a (332)-oriented Ta4NiAl surface (space group P4/mcc) (spin-restricted) was studied in DFT-r2SCAN, where its surface energy γ equals 2.8 J m-2. a (-112)-oriented TiTaSbO6 surface (space group P-1) was studied in DFT-r2SCAN, where its surface energy γ equals 0.8 J m-2. Within DFT-r2SCAN, a (111)-oriented rock-salt SnAs surface (space group Fm-3m) is found to have a surface energy γ of 0.3 J m-2. a (10-12)-oriented CaZn2Sb2 surface (space group P-3m1) was studied in DFT-r2SCAN, where its surface energy γ equals 0.5 J m-2. Within DFT-r2SCAN, a (21-30)-oriented Ba3Ag3Au2 surface (space group P-62m) is found to have a surface energy γ of 0.6 J m-2. Within r2SCAN+rVV10, a (40-1)-oriented PbSc2Te4 surface (space group C2/m) is found to have a surface energy γ of 0.4 J m-2. a (11-23)-oriented ordered MgSe0.75S0.25 surface (space group R3m) was studied in r2SCAN+rVV10, where its surface energy γ equals 0.8 J m-2. a (100)-oriented NaGeTe2 surface (space group P-1) was studied in DFT-r2SCAN (remark: may be polar), where its surface energy γ equals 0.2 J m-2. a (010)-oriented Ca3YTi4O12 surface (space group Pm) was studied in r2SCAN+rVV10, where its surface energy γ equals 1.5 J m-2. Within DFT-r2SCAN, a (010)-oriented KVO2(SO4)·H2O surface (space group P2_1/c) is found to have a surface energy γ of 0.3 J m-2. Within DFT-r2SCAN, a (100)-oriented Pd4AuB surface (space group C2/m) is found to have a surface energy γ of 1.5 J m-2. Within r2SCAN+rVV10, the (0001) surface of Ge5Te6 (space group R-3m) is found to have a surface energy γ of 0.2 J m-2. a (120)-oriented AgMg2GaS4 surface (space group Pmn2_1) was studied in r2SCAN+rVV10, where its surface energy γ equals 0.7 J m-2. Within r2SCAN+rVV10, a (131)-oriented Y3Ni4Zn2 surface (space group Amm2) (spin-restricted) is found to have a surface energy γ of 1.5 J m-2. The (110) surface of Ac3InS6 (space group Cmc21) was studied in r2SCAN+rVV10, where its surface energy γ equals 0.7 J m-2. Within DFT-PBEsol, a (130)-oriented BaAg3Al5 surface (space group Cmcm) is found to have a surface energy γ of 1.0 J m-2. Within r2SCAN+rVV10, a (0001)-oriented BaTh3As4 surface (space group P6_3/mmc) is found to have a surface energy γ of 1.1 J m-2. a (100)-oriented Ag2GeSeS2 surface (space group Cmc2_1) was studied in DFT-r2SCAN, where its surface energy γ equals 0.2 J m-2. Within DFT-r2SCAN, the (11-22) surface of Sc5Ge3 (space group P63/mcm) is found to have a surface energy γ of 1.4 J m-2. a (150)-oriented Fe5Co surface (space group Cmmm) was studied in DFT-r2SCAN, where its surface energy γ equals 2.7 J m-2. a (010)-oriented YRu2Al10 surface (space group Cmcm) was studied in DFT-r2SCAN, where its surface energy γ equals 1.5 J m-2. Within DFT-r2SCAN, a (10-10)-oriented Pb2ZrTiO6 surface (space group R3) is found to have a surface energy γ of 1.0 J m-2. Within DFT-PBEsol, a (100)-oriented antiperovskite Er3TlC surface is found to have a surface energy γ of 1.3 J m-2. The (010) surface of Er5Bi2 (space group Cmcm) was studied in r2SCAN+rVV10, where its surface energy γ equals 0.9 J m-2. Within DFT-r2SCAN, the (20-21) surface of TiP-type ZrAs (space group P63/mmc) is found to have a surface energy γ of 1.3 J m-2. Within DFT-r2SCAN, a (010)-oriented Ca2LaRh surface (space group Cmcm) is found to have a surface energy γ of 0.5 J m-2. The (001) surface of K2V3O8 (space group P4bm) was studied in DFT-r2SCAN (remark: may be polar), where its surface energy γ equals 0.4 J m-2. a (10-11)-oriented Fe4Zn surface (space group R-3m) was studied in DFT-r2SCAN, where its surface energy γ equals 2.2 J m-2. a (001)-oriented HgSn3SbAs surface (space group P2_1/m) was studied in r2SCAN+rVV10, where its surface energy γ equals 0.5 J m-2. Within DFT-r2SCAN, the (01-1) surface of MgS2O7 (space group P-1) is found to have a surface energy γ of 0.3 J m-2. Within DFT-r2SCAN, a (210)-oriented TaFeGe surface (space group Pnma) is found to have a surface energy γ of 1.8 J m-2. a (20-1)-oriented YZn11Al surface (space group C2/m) was studied in DFT-r2SCAN, where its surface energy γ equals 1.2 J m-2.